First-principles data

According to PET-OMat-S+D3(BJ) (machine-learned potential), ordered RbSbTe0.5Se1.5 (space group P1, no. 1) has a cell volume per atom of 37 Å³/atom.

At the r2SCAN+rVV10 level, NiSb4Te7 (space group P-3m1, no. 164) (at a pressure of 2 GPa) (remark: doubtful: the average over energy may be far from the value at the Fermi level itself, and can even change the other way) shows a near-Fermi-level density of states (DOS, window half-width ≈ 0.4 eV) of 0.442 states/eV per atom.